Computed values

HSE06 predicts that Ag5Al [P4/mmm, #123] (ε = +1.5% along [100], all other strain components zero) has a density of states within about 0.2 eV of the Fermi energy of 0.245 states/eV per atom, an energy relative to the unstrained structure of 1.861 meV/atom and a uniaxial stress (tension positive) of 2.283 GPa.
WC gives TaVSi2As2 [P4mm, #99] a density of states within about 0.2 eV of the Fermi energy of 0.268 states/eV per atom.
r2SCAN gives Nb2B [R-3m] (on the lattice of Zr2B) a density of states within about 0.2 eV of the Fermi energy of 1.116 states/eV per atom.
vdW-DF3-opt2 predicts that PbSi3CGe3 [Pmm2, #25] (+1.2% (100) biaxial strain) has a density of states within about 0.2 eV of the Fermi energy of 0.030 states/eV per atom, an energy relative to the unstrained structure of 3.076 meV/atom and a ⟨σ_∥⟩ (tension positive) of 2.005 GPa.